DFT results

Crystal  Case  Theory  Remark  Electronic spin-splitting energy, E(S = 1/2) − E(S = 5/2) [eV]
gaseous Mo(C4H6)⁻  sextet, anion of: (butadiene)molybdenum  ωB97M-V//ωB97X-D3(BJ)  the doublet is spin-contaminated, so the true gap may differ much; a ground state's spin is unsure  0.13
gaseous MoF2⁻  sextet, anion of: molybdenum difluoride  PBE0-D3(BJ)//ωB97X-D3(BJ)  the doublet is spin-contaminated, so the true gap may differ much; a ground state's spin is unsure  0.89